LuPdAl (P31m), Au substituting for Pd (6-fold site), 1 in 9
functional: HSE06 hybrid DFT
density of states within about 0.4 eV of the Fermi level: 0.480 states/eV per atom

Ca3Zn (Pnma)
functional: DFT (PBEsol)
density of states within about 0.4 eV of the Fermi level: 1.087 states/eV per atom